{"formula": "reactant complex (RC) for the abstraction WO2Cl2(g) + SiCl3(g) → WO2Cl(g) + SiCl4(g)", "case": "multiplicity = 2", "xc": "ωB97M-V//ωB97X-D3(BJ)", "remark": "not checked against measurements; strong spin-orbit coupling is left out", "H − H(separated reactants) at 298 K [kJ/mol]": -14.0}
{"formula": "the product complex of the gas-phase protolysis Ir(acac)3 + HI → Ir(acac)2I + Hacac", "case": "singlet; Hacac: acetylacetone (enol), acac: acetylacetonate", "xc": "PBE0-D3(BJ)//ωB97X-D3(BJ)", "remark": "not checked against measurements", "H − H(separated reactants) at 298 K [kJ/mol]": -57.3}
{"formula": "reactant complex (RC) for Al(CH3)2Cl + CH3C(O)OH → Al(CH3C(O)O)(CH3)Cl + CH4 (protolysis, gas phase)", "case": "calculated as a singlet", "xc": "r2SCAN-D4//ωB97X-D3(BJ)", "remark": "not checked against measurements", "H − H(separated reactants) at 298 K [kJ/mol]": -128.5}
{"formula": "the product complex of the gas-phase protolysis RhF5I + HI → RhF4I2 + HF", "case": "doublet", "xc": "PW6B95-D3(BJ)//ωB97X-D3(BJ)", "remark": "not checked against measurements; spin-contaminated; a ground state's spin is unsure", "H − H(separated reactants) at 298 K [kJ/mol]": -224.8}
{"formula": "entrance-channel complex of the gas-phase Zr(NH2)3Cl + NH3 → Zr(NH2)4 + HCl protolysis", "case": "calculated as a singlet", "xc": "PBE0-D3(BJ)//ωB97X-D3(BJ)", "remark": "not checked against measurements", "H − H(separated reactants) at 298 K [kJ/mol]": -56.2}
{"formula": "product complex of the gas-phase abstraction Cu(P(CH3)3)(acac) + O → Cu(CH3C(O)CHC(CH2)O)(P(CH3)3) + OH", "case": "triplet; acac: acetylacetonate", "xc": "PW6B95-D3(BJ)//ωB97X-D3(BJ)", "remark": "not checked against measurements", "H − H(separated reactants) at 298 K [kJ/mol]": -232.3}
{"formula": "reactant complex (RC) for the insertion reaction RhCl(PF3)2 + SiCl2 → Rh(SiCl3)(PF3)2 in the gas phase", "case": "calculated as a singlet", "xc": "PBE0-D3(BJ)//ωB97X-D3(BJ)", "remark": "not checked against measurements", "H − H(separated reactants) at 298 K [kJ/mol]": -139.2}
{"formula": "product complex of the gas-phase ligand exchange Co(tmeda)Cl2 + SiH2I2 → Co(tmeda)ClI + SiH2ClI", "case": "quartet; tmeda: tetramethylethylenediamine", "xc": "r2SCAN-D4//ωB97X-D3(BJ)", "remark": "not checked against measurements", "H − H(separated reactants) at 298 K [kJ/mol]": -47.1}
{"formula": "the reactant complex of the gas-phase silylation CoCl2 + SiH2Cl2 → Co(SiHCl2)Cl + HCl", "case": "quartet", "xc": "PW6B95-D3(BJ)//ωB97X-D3(BJ)", "remark": "not checked against measurements", "H − H(separated reactants) at 298 K [kJ/mol]": -38.9}
{"formula": "product complex of the gas-phase ligand exchange Ta((CH3)3CN)(N(CH3)2)3 + Al(CH3)2Cl → Ta((CH3)3CN)(N(CH3)2)2Cl + Al(N(CH3)2)(CH3)2", "case": "calculated as a singlet", "xc": "r2SCAN-D4//ωB97X-D3(BJ)", "remark": "not checked against measurements", "H − H(separated reactants) at 298 K [kJ/mol]": -190.2}
{"formula": "reactant complex (RC) for the ligand-exchange reaction Zr(C2H5)F3 + Zn(C2H5)2 → Zr(C2H5)2F2 + Zn(C2H5)F in the gas phase", "case": "calculated as a singlet", "xc": "PW6B95-D3(BJ)//ωB97X-D3(BJ)", "remark": "not checked against measurements", "H − H(separated reactants) at 298 K [kJ/mol]": -22.8}
{"formula": "the reactant complex of the gas-phase protolysis Sn(OH)2Cl2 + H2O → Sn(OH)3Cl + HCl", "case": "singlet", "xc": "ωB97M-V//ωB97X-D3(BJ)", "remark": "not checked against measurements", "H − H(separated reactants) at 298 K [kJ/mol]": -55.3}
{"formula": "reactant complex of the gas-phase protolysis Sc(Me-amd)3 + N2H4 → Sc(Me-amd)2(NH2NH) + HMe-amd", "case": "singlet; HMe-amd: N,N'-dimethylacetamidine, Me-amd: N,N'-dimethylacetamidinate", "xc": "ωB97M-V//ωB97X-D3(BJ)", "remark": "not checked against measurements", "H − H(separated reactants) at 298 K [kJ/mol]": -61.0}
{"formula": "reactant complex (RC) for the ligand-exchange reaction Si(OCH3)4 + Zn(C2H5)2 → Si(CH2CH3)(OCH3)3 + Zn(C2H5)(CH3O) in the gas phase", "case": "calculated as a singlet", "xc": "PBE0-D3(BJ)//ωB97X-D3(BJ)", "remark": "not checked against measurements", "H − H(separated reactants) at 298 K [kJ/mol]": -30.7}
{"formula": "pre-reaction complex of the gas-phase reaction MoO2Br2 + Si(NH2)4 → MoO2(NH2)Br + SiBr(NH2)3", "case": "singlet; second reactant: a molecular model of an amino group; surface modeled: silicon nitride", "xc": "ωB97M-V//ωB97X-D3(BJ)", "remark": "not checked against measurements", "H − H(separated reactants) at 298 K [kJ/mol]": -110.2}
{"formula": "product complex of the gas-phase reaction Ru(cyclo[CHCHCHCHN])(EtCp) + Si(CH3)(OSiH3)3 → Ru(cyclo[CHCHCHCHN])(CH3) + Si(OSiH3)3(cyclo[C(CH2CH3)CHCHCHCH])", "case": "singlet; second reactant: a molecular model of a methyl; surface modeled: a low-k organosilicate", "xc": "PBE0-D3(BJ)//ωB97X-D3(BJ)", "remark": "not checked against measurements", "H − H(separated reactants) at 298 K [kJ/mol]": 155.0}
{"formula": "the reactant complex of the gas-phase ligand exchange Rh(EtCp)(chd) + Al(CH3)3 → Rh(CH3)(chd) + Al(EtCp)(CH3)2", "case": "singlet; chd: 1,3-cyclohexadiene", "xc": "ωB97M-V//ωB97X-D3(BJ)", "remark": "not checked against measurements", "H − H(separated reactants) at 298 K [kJ/mol]": -30.3}
{"formula": "entrance-channel complex of the gas-phase In(CH3)2(NH2) + NH3 → In(CH3)(NH2)2 + CH4 protolysis", "case": "calculated as a singlet", "xc": "PBE0-D3(BJ)//ωB97X-D3(BJ)", "remark": "not checked against measurements", "H − H(separated reactants) at 298 K [kJ/mol]": -60.9}
{"formula": "pre-reactive complex for the oxidative addition reaction Ru(CH2CHCHCH2)(CO)2 + CH3OH → RuH(CH2CHCHCH2)(CH3O)(CO)2 in the gas phase", "case": "calculated as a singlet", "xc": "ωB97M-V//ωB97X-D3(BJ)", "remark": "not checked against measurements", "H − H(separated reactants) at 298 K [kJ/mol]": -67.3}
{"formula": "complex of Ga(CH3CH)(C2H5)2 with NH3 produced in the gas-phase abstraction reaction between Ga(C2H5)3 and NH2", "case": "multiplicity = 2", "xc": "PW6B95-D3(BJ)//ωB97X-D3(BJ)", "remark": "not checked against measurements", "H − H(separated reactants) at 298 K [kJ/mol]": -113.5}
{"formula": "an intermediate of the gas-phase ligand exchange Hf(N(CH3)2)4 + Al(CH3)2Cl → Hf(N(CH3)2)3Cl + Al(N(CH3)2)(CH3)2", "case": "singlet, with both the old and the new bonds", "xc": "r2SCAN-D4//ωB97X-D3(BJ)", "remark": "not checked against measurements", "H − H(separated reactants) at 298 K [kJ/mol]": -163.7}
{"formula": "reactant complex of the gas-phase protolysis MoO2Br2 + CH3C(O)OH → MoO2(CH3C(O)O)Br + HBr", "case": "calculated as a singlet", "xc": "PBE0-D3(BJ)//ωB97X-D3(BJ)", "remark": "not checked against measurements", "H − H(separated reactants) at 298 K [kJ/mol]": -38.1}
{"formula": "reactant complex (RC) for the ligand-exchange reaction TiH3Br + BH3 → TiH4 + BH2Br in the gas phase", "case": "calculated as a singlet", "xc": "ωB97M-V//ωB97X-D3(BJ)", "remark": "not checked against measurements", "H − H(separated reactants) at 298 K [kJ/mol]": -234.3}
{"formula": "entrance-channel complex of the gas-phase W(OH)3Cl3 + H2O → W(OH)4Cl2 + HCl protolysis", "case": "calculated as a singlet", "xc": "r2SCAN-D4//ωB97X-D3(BJ)", "remark": "not checked against measurements", "H − H(separated reactants) at 298 K [kJ/mol]": -54.6}
{"formula": "reactant complex (RC) for the ligand-exchange reaction ScHBr2 + AlH3 → ScH2Br + AlH2Br in the gas phase", "case": "calculated as a singlet", "xc": "PW6B95-D3(BJ)//ωB97X-D3(BJ)", "remark": "not checked against measurements", "H − H(separated reactants) at 298 K [kJ/mol]": -188.2}
{"formula": "product complex of the gas-phase protolysis MnCp2 + PH3 → Mn(PH2)Cp + CpH", "case": "sextet", "xc": "PBE0-D3(BJ)//ωB97X-D3(BJ)", "remark": "not checked against measurements; a ground state's spin is unsure", "H − H(separated reactants) at 298 K [kJ/mol]": 29.9}
{"formula": "product complex of the gas-phase abstraction Ni(tmeda)Cl2 + O → Ni(CH3N(CH3)CH2CHN(CH3)CH3)Cl2 + OH", "case": "triplet; tmeda: tetramethylethylenediamine", "xc": "PBE0-D3(BJ)//ωB97X-D3(BJ)", "remark": "not checked against measurements", "H − H(separated reactants) at 298 K [kJ/mol]": -282.2}
{"formula": "intermediate complex in the ligand exchange TaHF4 + BH3 → TaH2F3 + BH2F in the gas phase", "case": "singlet state, after bond formation but before bond cleavage", "xc": "PW6B95-D3(BJ)//ωB97X-D3(BJ)", "remark": "not checked against measurements", "H − H(separated reactants) at 298 K [kJ/mol]": -67.0}
{"formula": "reactant complex of the gas-phase abstraction Al(CH3CH(CH3)O)(CH3)2 + F → Al(CH3C(CH3)O)(CH3)2 + HF", "case": "multiplicity = 2", "xc": "PW6B95-D3(BJ)//ωB97X-D3(BJ)", "remark": "not checked against measurements", "H − H(separated reactants) at 298 K [kJ/mol]": -348.1}
{"formula": "pre-reactive complex for the oxidative addition reaction RhCl(PF3) + HF → RhHClF(PF3) in the gas phase", "case": "S = 1", "xc": "PW6B95-D3(BJ)//ωB97X-D3(BJ)", "remark": "not checked against measurements", "H − H(separated reactants) at 298 K [kJ/mol]": -43.4}
{"formula": "reactant complex of the gas-phase protolysis NbH3Cp2 + HI → NbH3CpI + CpH", "case": "calculated as a singlet", "xc": "PBE0-D3(BJ)//ωB97X-D3(BJ)", "remark": "not checked against measurements", "H − H(separated reactants) at 298 K [kJ/mol]": -33.1}
{"formula": "entrance-channel complex of the gas-phase Al(CH3)2(NH2) + NH3 → Al(CH3)(NH2)2 + CH4 protolysis", "case": "calculated as a singlet", "xc": "PW6B95-D3(BJ)//ωB97X-D3(BJ)", "remark": "not checked against measurements", "H − H(separated reactants) at 298 K [kJ/mol]": -80.5}